Simulation summary

According to DFT (PBE), AuNiPdSn (space group #156) ((11-20) plane strained biaxially by +1.2%) has an average DOS within approximately ±0.2 eV of the Fermi level of 0.527 states/eV per atom, a mean Fermi velocity ⟨vF⟩ of 4.631 10⁵ m/s, an energy relative to the unstrained structure of 1.169 meV atom⁻¹ and a mean in-plane normal stress in the tension-positive convention of 0.807 GPa.